{"formula": "cubic barium metatitanate", "sg": "#221", "xc": "GGA-PBEsol", "lowest zone-center optical phonon frequency (negative if imaginary) [cm-1]": -186.4, "one-third of the trace of the high-frequency dielectric tensor": 6.727, "long-wavelength index of refraction (isotropic average)": 2.594, "ne − no": 0.000, "measured": "refractive index 2.4 (cubic perovskite, single crystal, paraelectric phase); BaTiO3 (P4mm): electronic permittivity 5.8 (from n squared), size of the birefringence 0.097 (single crystal, at 450 nm)"}
{"formula": "Ge4SSe2Te", "sg": "#6", "xc": "rev-vdW-DF2", "V/N [Å³ per atom]": 24.3}